DFT results

Within transition-state theory on ωB97M-V//r²SCAN+rVV10, 1-octanethiol adsorbed on a-HfO₂ (6.7 OH/nm²) (2.39 nm² supercell) (remark: not checked against measurements; one patch of a glass that a learned potential made) is found to have a molecular desorption activation energy from the local Arrhenius slope at 250 °C of 1.55 eV, a log10 of the rate coefficient for molecular desorption in s⁻¹ at 150 °C of 1.1, a log10 of the rate coefficient for molecular desorption in s⁻¹ at 250 °C of 4.6, a log10 of the rate coefficient for molecular desorption in s⁻¹ at 350 °C of 7.0 and a log10 of the rate coefficient for molecular desorption in s⁻¹ at 450 °C of 8.7.